compound & space group & system & theory & remark & result \\
\hline
the gas-phase ligand exchange Pt(CH2CHCH2)2 + GeH4 → PtH(CH2CHCH2) + GeH3CH2CHCH2 & - & - & PW6B95-D3(BJ)//ωB97X-D3(BJ) & not checked against measurements & enthalpy of reaction at 298 K 119.2 kJ mol⁻¹ \\
otherwise bare β2(2×4)-reconstructed InAs(001) surface & - & reaction PH3(g) + Cl* → PH2* + HCl(g) (exchange with a surface group; the molecule's H atom bonds to the surface group's Cl atom, and the rest of the molecule stays on the surface) at a surface In atom at the trench's edge, neighbouring As site occupied by H, cell area 2.96 nm² & RPBE//r2SCAN+rVV10 & not checked against measurements & pre-reaction adsorption energy, negative when bound -0.18 eV; reaction energy ΔE, separated reactants → separated products 1.13 eV; overall reaction energy at the best site found, separated reactants to separated products 0.72 eV; reaction energy from separated reactants to adsorbed products, before desorption 1.06 eV; energy cost of desorbing the gaseous product from the surface 0.07 eV \\
third intermediate in the aqueous cleavage of the Si-Si bond of SiF3-SiH2SiH3 (a cluster model of silicon) by OH⁻ & - & 3 further explicit waters, etchant at 1 mol/L, associative path; at this point: with the bond broken and a new group on the center & ωB97M-V/SMD//B3LYP-D4 & - & partial charge on the central Si from IAO population analysis 2.11 e; IAO atomic charge on the departing Si atom -0.36 e; Si–O Wiberg index for the newly created bond 0.89 \\
ordered Hf0.5Zr0.5O2 & Pc, No. 7 & nitrogen-on-oxygen substitution, 2Hf+1Zr-coordinated O site (mean 2.11 Å), net spin polarization 0 μB in the +1 charge state and 1 μB in the 0 charge state & DD-r2SCAN & one charge is never the lowest (negative U) & (0/+) level relative to the valence band maximum 2.00 eV; (0/+) level's depth below the conduction band minimum 4.33 eV \\
Si(110), with one F on each top Si atom & - & etch step (*Si)SiF3 + Cl(g) → *Si• + SiClF3(g) (Cl• breaking the last Si-Si back bond; once the site has reacted with 2 F2), 1.25 nm² cell & r2SCAN+rVV10 & not checked against measurements & desorption energy of the gaseous reaction product 0.38 eV \\
diamond-cubic germanium & Fd-3m, No. 227 & defect pair of a carbon substitutional and a nitrogen substitutional, at the measured lattice, charge 0, spin 1/2, about C3v symmetry, nucleus: C with 3 Ge at 1.99 Å, part of the defect and with the most spin & PBEsol on HSE06 geometries & - & isotropic ¹³C hyperfine coupling constant 38.6 MHz; dipolar ¹³C hyperfine coupling constant T (A∥ = a_iso + 2T) 27.4 MHz; local spin population from Voronoi analysis 0.324 electrons \\
sinoite (disilicon dinitride oxide) & - & titanium-on-silicon substitution, spin-polarized, total moment 0 μB at charge state 0 and 1 μB at charge state -1 & DD-r2SCAN & such values missed their lab check & classical (Franck-Condon) emission energy for radiative electron capture at charge 0 2.06 eV; vertical optical transition energy for electron ionization at q = -1 4.15 eV; vertical emission energy for radiative hole capture at charge state -1 3.90 eV; vertical excitation energy from the VBM to the defect level, initial charge state 0 5.98 eV \\
amorphous GaZnO_x (Ga/Zn = 1/1) & - & mean spectrum of 8 random O atoms, pristine, quenched model 8, 1 eV broadening, energies calibrated against the measured ZnO peak & LAK with a full core hole on r2SCAN geometries & such values missed their lab check; a learned potential made the glass & oxygen K-edge photoabsorption onset (defined by σ reaching 0.25 Mb) 532.44 eV; O K-edge XAS centroid (528–548 eV) 538.49 eV; O K-edge absorption peak energy (single peak) 534.7 eV \\
thermal ALD of MoSi2 on Mo/Si-terminated tetragonal MoSi2(110) from Mo(CO)6, then SiH4, then H2 & - & doses: 10 Pa for 2 s then 100 Pa for 10 s then 100 Pa for 10 s, with 5 s purges & a mean-field microkinetic model on optB88-vdW//rev-vdW-DF2 (worse than guessing on published processes) & this model missed its lab check; growth from the precursor alone may be false; the model has no sink for the precursor's carbon, so any that stays limits growth; no growth of MoSi2, with solid SiO2 favoured; that may be false, as this functional puts deposition too far uphill & net growth per cycle (GPC) of Mo at 100 °C 0.00 atoms/nm²; net growth per cycle (GPC) of Si at 100 °C 0.00 atoms/nm²; net growth per cycle (GPC) of Mo at 200 °C 0.15 atoms/nm²; net growth per cycle (GPC) of Si at 200 °C 0.29 atoms/nm² \\
3C-SiC(001) 2×1 covered by H & - & neutral B atom on Si's site, surface supercell of 1.52 nm² & rev-vdW-DF2//r2SCAN+rVV10 & r2SCAN+rVV10 missed its lab check; a carrier lies partly on the slab's underside; may include the trapping of the dopant's carrier & ΔE(9→top), negative when favorable -1.01 eV; segregation energy to the 3rd atomic layer from the 9th, between the dimer rows (negative = energetically favored) 0.29 eV; E_seg (layer 9 → layer 1), with that site's H released as ½ H2(g), negative if favorable -1.17 eV \\
TaSi2 & P6222 & interstitial Pd & r2SCAN meta-GGA & not checked against measurements & solution energy of Pd relative to bulk Pd 3.09 eV \\
2H-aluminum nitride & - & nickel-on-aluminum substitution, charge 0, spin 3/2, about C3v symmetry, nucleus: Al with 4 N at 1.88 to 1.90 Å, 3.11 Å from the atom with the most spin, mean of 6 alike & HSE06 hybrid DFT & - & ²⁷Al nuclear quadrupole coupling constant (NQCC) 1.44 MHz; asymmetry parameter η 0.74; local spin population from Voronoi analysis 0.007 electrons; site-projected net spin of p character (PAW sphere) 0.001 electrons; atomic d spin population ρd (PAW sphere) 0.003 electrons \\
4H-silicon carbide & - & defect pair of a carbon-on-silicon antisite and the carbon self-interstitial, 4H polytype, charge -1, spin 1/2, on the quasi-cubic site of Si, about Cs symmetry, nucleus: Si with 4 C at 1.88 Å, 2.72 Å from the atom with the most spin, mean of 2 alike & PBEsol on HSE06 geometries & - & local spin population from Voronoi analysis 0.031 electrons \\
amorphous InZnO_x (In/Zn = 2/1) & - & Zn atom (bonded to 5 O; 3.78 Å from the defect) at an O vacancy holding one H (charge -1; as H on metal; the missing O was bonded to 2 In and 2 Zn; nearest metals Zn at 2.1 Å, Zn at 2.2 Å, In at 2.5 Å, In at 2.5 Å and In at 3.2 Å) & HSE06 on r2SCAN geometries & such values missed their lab check; a learned potential made the glass; the structure isn't a minimum in HSE06; it may ionize in a larger cell; metals trap two of the electrons, and in HSE06 such forms are almost never as stable as charge +1; includes a lasting rearrangement of the glass & ⁶⁷Zn quadrupole coupling constant (C_Q) 16.8 MHz \\
surface reaction Cp(ads) → CHCHCHCHCH(ads) on Ir(100) & - & - & harmonic transition-state theory on rev-vdW-DF2 & this method missed its lab check on barriers & log₁₀ of the forward rate constant kf (s⁻¹) at 200 °C 3.0; log₁₀ of the forward rate constant kf (s⁻¹) at 300 °C 4.7; log₁₀ of the forward rate constant kf (s⁻¹) at 400 °C 5.9; log10 of the reverse rate constant in s⁻¹ at 300 °C 7.6 \\
α-cristobalite SiO2(101) surface with 4.9 single silanol groups per nm² & - & C atom (in CHCoO2; bonded to H, 2 O and Co) of the adsorbed product of the step O-Co(C5H5)* + HCOOH → O-Co(O2CH)* + CpH (earlier: CoCp2 binds at O-H and loses Cp as CpH), adsorbate coverage of 0.61 per nm² & PBEsol ΔSCF on r2SCAN+rVV10 geometries & not checked against measurements; the product may have lower forms; less sure, as electrons probably drifted into a level that the hole pulls down & ΔBE(C 1s) vs. C bonded to H and 2 O in HCOOH(g) -1.47 eV \\
amorphous multicomponent oxide with In, Ga and Zn cations in a mole ratio of 1:1:4 & - & In atom (neighbours O at 2.02, 2.05, 2.09 and 2.12 Å; nearest metal Zn at 3.06 Å; 2.63 Å from the defect) at an O vacancy (charge +2; the missing O was bonded to 1 In, 1 Ga and 2 Zn; nearest metals Zn at 2.6 Å, In at 2.6 Å, Ga at 2.7 Å, Zn at 2.8 Å and Ga at 3.2 Å) & HSE06 on r2SCAN geometries & such values missed their lab check, which had only other elements; a learned potential made the glass & nuclear quadrupole interaction constant C_Q(¹¹⁵In) 287 MHz; electric field gradient asymmetry parameter 0.38 \\
CHC* → C2* + H* on the Al-terminated D0₂₃ ZrAl3(110) surface & - & - & RPBE//rev-vdW-DF2 & - & barrier height from the adsorbed reactant to the transition state 0.92 eV \\
subsurface interstitial C under the Si/Ti-terminated C54-TiSi2(131) surface & - & axes a < b < c, 1.4 C atoms/nm², most stable site up to 2.15 Å deep & rev-vdW-DF2 & this method missed its lab check on pure metals; a host atom moved far off its site & reaction energy for CH4(g) → C(absorbed) + 2 H2(g) (negative if exothermic) 1.90 eV; E_rel with respect to C_ads 0.18 eV \\
a single Ga adatom on W(100) & - & - & transition-state theory on r2SCAN+rVV10 & this method missed its lab check on barriers; the slab's magnetism may be an artefact & hopping rate per path in the easiest direction at 25 °C 5.5e-10 s⁻¹; hopping rate per path in the easiest direction at 100 °C 1.4e-05 s⁻¹; hopping rate per path in the easiest direction at 250 °C 1.6 s⁻¹; hopping rate per path in the easiest direction at 400 °C 980 s⁻¹ \\
CH3CH2CH(ads) → CH3CH2C(ads) + H(ads) on the Rh(100) surface & - & - & r2SCAN+rVV10//rev-vdW-DF2 & the same calculation in rev-vdW-DF2 missed its lab check & barrier height from the adsorbed reactant to the transition state 0.05 eV \\
amorphous In-Zn oxide (In:Zn = 1:3) & - & O atom (bonded to 1 In and 3 Zn; 3.06 Å from the defect) at an O vacancy with one H 4.1 Å away (charge -1; as H on metal; the missing O was bonded to 1 In and 3 Zn; the metals nearest to the vacant site are In at 1.4 Å, Zn at 1.8 Å, Zn at 2.1 Å, Zn at 2.7 Å and Zn at 3.3 Å) & HSE06 on r2SCAN geometries & such values missed their lab check; a learned potential made the glass; it may ionize in a larger cell; metals trap two of the electrons, and in HSE06 such forms are almost never as stable as charge +1 & ¹⁷O quadrupole coupling C_Q (eQV_zz/h) -1.37 MHz \\
zirconium diboride (ZrB2) & P6/mmm, No. 191 & vacancy-mediated iridium diffusion, Zr-site substitutional–vacancy pair, vacancy also on the Zr site & r2SCAN meta-GGA & not checked against measurements; activation energies built on it missed their lab check & migration energy in the (001) plane 4.65 eV; upper bound on the migration barrier for three-dimensional diffusion 6.82 eV; E_saddle,max (solute hops) − E_min (solute–vacancy pair) 2.64 eV \\
single H adatom on bare CoSi2(111), ending in a Si-Co-Si trilayer & - & - & rev-vdW-DF2 & the same calculation in r2SCAN+rVV10 missed its lab check on barriers & minimum activation energy for surface diffusion by hopping 0.505 eV \\
homogeneous gas reaction in which GaH2(CH3) and SiH4 swap ligands to yield GaH3 and SiH3CH3 & - & - & PBE0-D3(BJ)//ωB97X-D3(BJ) & not checked against measurements & enthalpy of reaction at 298 K -8.5 kJ mol⁻¹ \\
rock-salt AlN co-doped with 4.17 at.% B and 4.17 at.% Y (cation basis) & - & stress-free, Al44B2Y2N48 SQS supercell, one configuration & r2SCAN+rVV10 & - & effective coordination of Al atoms 5.7; mean bond distance of Al to its bonded neighbours 2.025 angstrom; effective coordination of Y atoms 6.0; mean bond distance of Y to its bonded neighbours 2.217 angstrom; effective coordination of B atoms 3.0; mean bond distance of B to its bonded neighbours 1.491 angstrom \\
clean Ru(0001) & - & band of the antisymmetric Ru-N stretch of NH2 bonded to two Ru (2 modes per cell) at the reacting site after the step N2H4 → NH2* + NH2* (N2H4 dissociates at its N-N bond), simulation cell of 1.0 nm² & r2SCAN+rVV10 & such values missed their lab check in r2SCAN+rVV10; the product may have lower forms & harmonic band position averaged over modes with intensities as weights 334 cm-1; harmonic wavenumber after deuteration (H → D) 312 cm-1 \\
an extra Mn atom in organosilicate glass (SiCOH) with two methyl groups to three Si & - & mean over cells' lowest sites & r2SCAN meta-GGA & not checked against measurements; the glass is a bond-switching model & (+/2+) level relative to the valence band maximum 2.84 eV; (0/+) level relative to the valence band maximum 3.09 eV \\
amorphous InZnO_x (In/Zn = 1/1) & - & O atom (bonded to 2 In and 2 Zn; 2.65 Å from the defect) at an O vacancy with one H 2.2 Å away (charge -1; as H on metal; the missing O was bonded to 2 In and 1 Zn; the metals nearest to the vacant site are In at 1.6 Å, In at 1.8 Å, Zn at 2.3 Å, In at 3.2 Å and In at 3.3 Å) & r2SCAN meta-GGA & not checked against measurements; a learned potential made the glass; the structure isn't a minimum in HSE06; it may ionize in a larger cell; metals trap two of the electrons, and in HSE06 such forms are almost never as stable as charge +1; without the cell's charged background, about 0.2 eV higher per unit of positive charge; with the core hole its sign may differ & O 1s binding energy shift in the initial-state approximation, relative to the O mean in the pristine film 0.07 eV; initial-state O 1s core-level binding energy shift relative to the same atom in the defect-free structure -0.10 eV \\
hydroxylated monoclinic HfO2(-111), with 2.3 terminal OH and 2.3 bridging OH per nm² & - & N atom (in C4H12N2Sn; bonded to 2 C and Sn, and to Hf of the surface) of the adsorbed product of the step O-H* + O-Sn(NMe2)3* → (O)2Sn(NMe2)2* + HNMe2 (earlier: Sn(NMe2)4 binds at O-H and loses NMe2 as HNMe2), coverage 0.76 per nm² & r2SCAN on r2SCAN+rVV10 geometries & the product may have lower forms & Bader atomic charge q(N) in the electronic ground state -1.23 e; net Bader charge of the core-ionized nitrogen atom, core-hole charge included -1.19 e; adsorbate Bader electron gain in the core-hole state (overstates charge transfer) 0.27 \\
a-In2O3 & - & O atom (bonded to 4 In; 3.38 Å from the defect) at an O vacancy with one H 2.5 Å away (charge -1; as H on metal; the missing O was bonded to 3 In; the metals nearest to the vacant site are In at 1.7 Å, In at 2.0 Å, In at 2.5 Å, In at 3.3 Å and In at 4.0 Å) & r2SCAN meta-GGA & such values missed their lab check; a learned potential made the glass; it may ionize in a larger cell; metals trap two of the electrons, and in HSE06 such forms are almost never as stable as charge +1 & ¹⁷O quadrupole coupling C_Q (eQV_zz/h) 2.46 MHz; electric field gradient asymmetry parameter 0.19 \\
amorphous ZrSiO4 & - & reaction Zr-O + NH3 → Zr-NH2 + H-O of one molecule with one Zr-O bond, at one 1.99 Å bond picked as typical, with the attacked Zr bonded to 6 O, and the leaving O to 3 Zr at angles of 107° and 119° to the bond & r2SCAN+rVV10 & this method missed its lab check on reaction energies; a learned potential made the glass; other bonds change too; the search is unsure in glasses with a metal; the attacked bond doesn't fully break & reaction free energy (25 °C, 1 bar of each gas) 1.63 eV; reaction free energy (400 °C, 1 bar of each gas) 2.32 eV; reaction free energy (900 °C, 1 bar of each gas) 3.19 eV \\